First-principles data

Co2NiSi6 (I4/mmm); PBEsol; D(E) averaged from about 0.2 eV below to about 0.2 eV above EF: 0.240 states/eV per atom
InGaO3 (R3c), -1.6% biaxial strain in the (11-20) plane; r2SCAN; lattice strain perpendicular to the (11-20) planes: 1.280 %